| formula | case | theory | remark | result |
|---|---|---|---|---|
| substitutional N at the O site in low-density amorphous InGaZnO4 (ρ = 5.53 g/cm³) | mean value over the sites | r2SCAN | a learned potential made the glass; not checked against measurements, and a related check on crystals missed; a single hole may be bound too weakly | donor ionization energy (+/0) 0.81 eV; charge-state transition level (0/-) under the CBM 0.58 eV; charge-state transition level (+/0) referenced to the VBM 0.54 eV; acceptor ionization energy (0/-) 0.77 eV |
| interstitial O in amorphous In-Zn oxide (In:Zn = 1:1) | at a site where it rests at charge 0 as a peroxide ion, with O bonded to Zn at 2.08 Å, In at 2.18 Å, and O bonded to Zn at 1.96 Å, In at 2.19 Å, Zn at 2.36 Å | HSE06 (relaxed in HSE06) | a learned potential made the glass; not checked against measurements, and a related check on crystals missed; the RPA puts such levels lower in energy; one site in one model | charge-state transition level (0/2-) under the CBM 0.70 eV |
| nitrogen substituting for oxygen in amorphous gallium zinc oxide with Ga:Zn = 5:1 | at the oxygen site whose three bonds to gallium measured 1.83, 1.84 and 1.92 Å before defect formation | HSE06 (relaxed in HSE06) | a learned potential made the glass; not checked against measurements, and a related check on crystals missed; one site in one model | donor ionization energy (+/0) 2.01 eV; charge-state transition level (0/-) under the CBM 2.05 eV; charge-state transition level (+/-) referenced to the VBM 1.39 eV; charge-state transition level (+/0) referenced to the VBM 1.41 eV; acceptor ionization energy (0/-) 1.37 eV |
| freestanding monolayer h-BN with Al substituted at the N site | - | rev-vdW-DF2 | the same atoms are lower as another defect; the conduction band edge is a weakly bound state; such values missed their lab check | donor ionization energy (+/0) 3.64 eV; charge-state transition level (0/-) under the CBM 0.69 eV |
| substitutional Cl at the O site in a-InGaZnO with In:Ga:Zn = 3:2:1 | O site, d(O–Ga) = 1.88, 1.89 Å and d(O–In) = 2.25, 2.29 Å in the pristine structure | DD-PBE0 | a learned potential made the glass; not checked against measurements; one site in one model | charge-state transition level (+/-) under the CBM 0.12 eV |
| substitutional N at the O site in a-InGaZnO with In:Ga:Zn = 1:3:2 | at the oxygen site bound to gallium at 1.82 and 1.83 Å and to zinc at 1.99 Å before defect formation | HSE06 (relaxed in HSE06) | a learned potential made the glass; not checked against measurements, and a related check on crystals missed; one site in one model | donor ionization energy (+/0) 1.28 eV; charge-state transition level (0/-) under the CBM 1.26 eV; charge-state transition level (+/-) referenced to the VBM 1.69 eV; charge-state transition level (+/0) referenced to the VBM 1.68 eV; acceptor ionization energy (0/-) 1.70 eV |
| interstitial O in amorphous In-Ga-Zn oxide (In:Ga:Zn = 10:1:1) | at a site where it rests at charge 0 as a peroxide ion, with O bonded to In at 2.12 Å, Ga at 2.15 Å, and O bonded to In at 2.17 Å, In at 2.18 Å | HSE06 (relaxed in HSE06) | a learned potential made the glass; not checked against measurements, and a related check on crystals missed; the RPA puts such levels lower in energy; one site in one model | charge-state transition level (0/2-) under the CBM 0.67 eV |
| Cl on O's site in amorphous In-Ga-Zn oxide (In:Ga:Zn = 5:1:3) | at an O site originally bonded to Ga at 1.88 Å, In at 2.16 Å, In at 2.18 Å, In at 2.23 Å | DD-PBE0 | a learned potential made the glass; not checked against measurements; one site in one model | charge-state transition level (+/-) under the CBM -0.61 eV |